DFT results

Q: What does B2GP-PLYP-D3(BJ)//ωB97X-D3(BJ) give for the EI fragmentation HfF₂(NH₃) + e⁻ → [NH₃]⁺ + HfF₂ + 2e⁻ (gas phase) (remark: not checked against measurements; the spin-orbit correction may lower a closed shell slightly too much)?
A: The thermochemical threshold energy at 0 K is 10.97 eV.

Q: What does PBE0-D3(BJ)//ωB97X-D3(BJ) give for dissociative electron ionisation of an isolated SnH(OH)₂ molecule into Sn(OH)₂⁺, atomic hydrogen and 2 outgoing electrons (remark: not checked against measurements)?
A: The thermochemical threshold energy at 0 K is 10.25 eV.